monoclinic HfO2 (No. 14), Si_Hf-Va_O associate, on the O site with 3 Hf neighbours at a mean 2.08 Å, net spin 1 μB at charge -1 and 0 μB at charge -2 by HISS (remark: the host also self-traps holes; such values missed their lab check) -> emission FWHM at 0 K for hole capture in charge state -2 0.48 eV
reactant complex (RC) for the ligand-exchange reaction WO(CH3)2F2 + Al(CH3)3 → WO(CH3)3F + Al(CH3)2F in the gas phase, singlet by ωB97X-D3(BJ) -> W-F bond length (bond that breaks during the reaction) 1.85 Å, MBO(W–F) for the bond broken during the reaction 1.06, Al-C bond length (bond that breaks during the reaction) 1.98 Å, MBO(Al–C) for the bond broken during the reaction 0.96, tungsten–carbon distance for the bond that the reaction forms 3.55 Å, Mayer bond order of the W–C bond formed in the reaction 0.07
gaseous NbF5(SMe2), name: (dimethyl sulfide)pentafluoroniobium by binary-encounter-Bethe (BEB) theory on Hartree-Fock orbitals with an ωB97M-V threshold (remark: not checked against measurements) -> peak total electron-impact ionisation cross-section 15.7 Å², electron kinetic energy at the ionisation cross-section peak (E_peak) 100 eV
tetragonal InAlP2 (No. 115), Mn_In defect by DD-RSH-CAM -> nearest-neighbour distance d_NN of Mn (neighbour: P), charge 0 2.49 Å, Mn off-site displacement, q = 0 0.03 Å, nearest-neighbour distance d_NN of Mn (neighbour: P), charge -1 2.50 Å, Mn off-site displacement, q = -1 0.01 Å
4H-SiC (P63mc), C on Si's site next to interstitial C, in its lowest form at each charge by DD-r2SCAN (remark: the spin is unsure; not checked against measurements) -> E(0/+) - E_VBM 1.68 eV, rate of change with pressure of E_T − E_V for the (+1/0) level 5 meV/GPa, linear pressure coefficient of E_CBM − ε(+1/0) -2 meV/GPa
H3PO4-aided aqueous reaction of water with the SiGe model cluster GeH(SiH3)2-SiH3 that breaks the Ge–Si bond, 3 further explicit waters, etchant at 1 mol/L, direct path with no adduct by ωB97M-V/SMD//B3LYP-D4 (remark: this method missed its lab check) -> electronic energy of the entrance-channel complex relative to the separated-reactant asymptote -27.9 kJ mol⁻¹, ΔE_elec of the TS relative to the reactant asymptote, Ge-O forms, Ge-Si breaks, 2 H transfers 160.8 kJ mol⁻¹, E_elec(PC) rel. to isolated reactants -9.5 kJ mol⁻¹
F on O's site in amorphous In-Ga-Zn oxide (In:Ga:Zn = 1:4:1), mean over sites, Fermi level at the conduction band minimum, against ½F2 and ½O2 by DD-PBE0 (remark: a learned potential made the glass; not checked against measurements; some of its traps are shallow in r2SCAN, and may ionise in a larger cell) -> defect formation energy, q = -1 0.05 eV
two-step thermal ALD cycle for Ru on Ru(10-15) (Ru(cymene)(chd) followed by NH3), doses: 10 Pa for 2 s then 100 Pa for 10 s, with 5 s purges, chd: 1,3-cyclohexadiene, cymene: p-cymene by a mean-field microkinetic model on optB88-vdW//rev-vdW-DF2 (worse than guessing on published processes) (remark: this model missed its lab check; every site acts as a step edge in the model; the precursor already loosens a ligand as it lands; the model has no sink for the precursor's carbon, so any that stays limits growth; unlimited, CVD-like growth from an endless supply of gas, with solid C favoured; not yet steady) -> net Ru GPC at 200 °C 28 atoms/nm², net Ru GPC at 300 °C 64 atoms/nm²
reaction Ti(CH3)2(Cp)* → Ti(CH3)2* + (Cp)* on Si/Ti-terminated Ti5Si3(0001) by harmonic transition-state theory on optB88-vdW//rev-vdW-DF2 (remark: the same calculation in rev-vdW-DF2 missed its lab check on barriers; the program warned about an electronic state; the saddle has no imaginary mode on a rigid slab; the barrier may be far too high, as the path may not begin at the reactant's lowest pose; an earlier saddle may be higher) -> base-10 logarithm of the forward reaction rate constant in s⁻¹ at 200 °C 6.2, base-10 logarithm of the forward reaction rate constant in s⁻¹ at 300 °C 7.4, base-10 logarithm of the forward reaction rate constant in s⁻¹ at 400 °C 8.2, common logarithm of the rate constant of the back reaction in s⁻¹ per site, at 300 °C and unit coverages 7.1
amorphous Ga2O3, O atom (of a hydroxyl; neighbours Ga at 1.90 Å (which has 5 O), Ga at 2.04 Å (6 O); H at 1.000 Å; 1.0 Å from the defect) at interstitial H (charge -1; as a hydroxyl; nearest metals Ga at 2.4 Å, Ga at 2.4 Å, Ga at 2.6 Å, Ga at 2.6 Å and Ga at 2.6 Å) by r2SCAN ΔSCF (remark: a learned potential made the glass; metals trap two of the electrons; includes a lasting rearrangement of the glass; without the cell's charged background, about 0.2 eV higher per unit of positive charge) -> O 1s XPS binding energy shift vs. the mean over O atoms in the defect-free film 0.26 eV
amorphous In-Zn oxide (In:Zn = 5:1), O atom (bonded to 2 In and 2 Zn; to 1 In and 2 Zn without the defect; 3.92 Å from the defect) at an O vacancy (charge +2; the missing O was bonded to 4 In; nearest metals In at 1.8 Å, In at 2.4 Å, In at 2.9 Å, In at 3.0 Å and Zn at 3.2 Å) by LAK on r2SCAN geometries (remark: such values missed their lab check; a learned potential made the glass) -> C_Q (e²qQ/h) of ¹⁷O -1.94 MHz
substitutional S replacing the dangling-bond N of the Ga3 back-bonded site near a SiO2–polar GaN interface, 1.1 Å into the GaN from interface 2, the N face, (000-1), of GaN against SiO2 by r2SCAN (remark: one site in one model; shallow levels aren't counted; the defect moves or rebonds away from this site) -> thermodynamically stable charge state for E_F at the GaN valence band maximum 2 e, thermodynamically stable charge state at E_F = E_CBM in GaN 0.00 e